HSE run on YFeO3 (space group P63/mmc) finished: electronic permittivity = 4.43, refractive index = 2.10, birefringence = 0.006, reflectance below the gap = 0.127, electronic polarisability = 8.03 Å³ per formula unit [experiment: YFeO3 (Pnma): size of the birefringence 0.034 (single crystal, n_a - n_b, light along c, wavelengths 1100-1800 nm; later compensator data somewhat smaller, polarization rotation spectrum)]
HSE run on PbC12N4H10Cl2 (space group P-1, no. 2) finished: electronic permittivity = 3.27, refractive index = 1.81, birefringence = 0.511, reflectance below the gap = 0.083, electronic polarisability = 37.2 Å³ per formula unit
HSE06 with spin–orbit coupling run on zirconium silicon telluride (ZrSiTe) (space group P4/nmm, no. 129) finished: undoped conductivity over relaxation time (a, 300 K) = 350 ×10¹⁸ per Ω m s, undoped conductivity over relaxation time (a, 600 K) = 340 ×10¹⁸ per Ω m s, undoped conductivity over relaxation time (a, 900 K) = 340 ×10¹⁸ per Ω m s, undoped conductivity over relaxation time (c, 300 K) = 36 ×10¹⁸ per Ω m s, undoped conductivity over relaxation time (c, 600 K) = 36 ×10¹⁸ per Ω m s, undoped conductivity over relaxation time (c, 900 K) = 37 ×10¹⁸ per Ω m s
r2SCAN+U run on Sr3V2O6 (space group P-1) finished: formation energy = -2.89 eV/atom
r2SCAN with spin–orbit coupling run on HgZn2S3 (space group Fdd2, no. 43), hole carriers finished: Seebeck coefficient at 600 K (doping 1e+18 per cm³) = 677 μV/K, Seebeck coefficient at 600 K (doping 1e+19 per cm³) = 479 μV/K, Seebeck coefficient at 600 K (doping 1e+20 per cm³) = 284 μV/K, Seebeck coefficient at 600 K (doping 1e+21 per cm³) = 113 μV/K
r2SCAN and r2SCAN+rVV10 run on SrZnSnSe4 (space group Ama2, no. 40) finished: static dielectric constant = 10.3
r²SCAN run on Ca2(Se2O5)(SeO3) (space group P-1, no. 2), calculated at 600 K finished: lattice thermal conductivity (a) = 1.1 W/(m K), lattice thermal conductivity (b) = 0.74 W/(m K), lattice thermal conductivity (c) = 0.99 W/(m K)
r²SCAN run on tungsten digermanide (WGe2) (space group Pnma, no. 62) finished: thermal pressure at 300 K (a) = 3.9 MPa/K, thermal pressure at 300 K (b) = 3.5 MPa/K, thermal pressure at 300 K (c) = 4.6 MPa/K
r2SCAN with spin–orbit coupling run on Sr3MoO6 (space group P2_1/c, no. 14), hole carriers (remark: The holes are so heavy that they may hop rather than move in bands, which the calculation assumes) finished: Seebeck coefficient at 300 K (doping 1e+18 per cm³) = 774 μV/K, Seebeck coefficient at 300 K (doping 1e+19 per cm³) = 575 μV/K, Seebeck coefficient at 300 K (doping 1e+20 per cm³) = 377 μV/K, Seebeck coefficient at 300 K (doping 1e+21 per cm³) = 178 μV/K
r²SCAN run on Sc8N5 (space group R-3m, no. 166) finished: superconducting temperature at other mu star (0.10) = 0.34 K, superconducting temperature at other mu star (0.16) = 0.00 K
r²SCAN run on AgCuCdSiTe4 (space group I-4, no. 82) finished: band gap's slope at 300 K (by vibrations at a fixed lattice) = -0.13 meV/K, band gap's zero point shift (by vibrations at a fixed lattice) = -23 meV, band gap's shift at 300 K (by vibrations at a fixed lattice) = -51 meV
r²SCAN run on CaNiGe (space group P4/nmm, no. 129) finished: superconducting temperature at other mu star (0.10) = 1.8 K, superconducting temperature at other mu star (0.16) = 0.58 K
r²SCAN run on KSrNb2O6F (space group Immm, no. 71), calculated at 300 K finished: lattice thermal conductivity = 2.9 W/(m K), isotopically pure lattice thermal conductivity = 2.9 W/(m K), lattice thermal conductivity in 100 nm grains = 2.5 W/(m K), lattice thermal diffusivity = 1.3 mm²/s, isochoric heat capacity = 2.19 MJ/(m³ K), heat capacity weighted anharmonic linewidth percent of frequency = 4.5
r2SCAN with spin–orbit coupling run on Sc2Se2S (space group C2/m, no. 12), hole carriers (remark: The undoped crystal's own electrons and holes change the coefficient by 10 μV/K or more up to 10¹⁸ per cm³ at 900 K, and the second set's often at heavier doping and lower temperature too. Those values hang on the gap, and on giving electrons and holes the same relaxation time. r2SCAN usually makes a gap too narrow. HSE06 gives these bands a gap of 1.41 eV) finished: highest power factor over relaxation time (300 K) = 5.0 ×10¹⁰ W/(m K² s), highest power factor over relaxation time (600 K) = 14 ×10¹⁰ W/(m K² s), highest power factor over relaxation time (900 K) = 29 ×10¹⁰ W/(m K² s)
r2SCAN+U run on SrVO3 (space group I4/mcm, no. 140) finished: vibrational free energy (50 K) = 59 meV/atom, vibrational free energy (100 K) = 58 meV/atom, vibrational free energy (200 K) = 48 meV/atom, vibrational free energy (298 K) = 30 meV/atom, vibrational free energy (600 K) = -62 meV/atom, vibrational free energy (1000 K) = -240 meV/atom
r2SCAN+rVV10 run on SrMg5Sb4 (space group P-3m1, no. 164) finished: mean phonon frequency (Sr) = 105 cm-1, mean phonon frequency (Mg) = 198 cm-1, mean phonon frequency (Sb) = 104 cm-1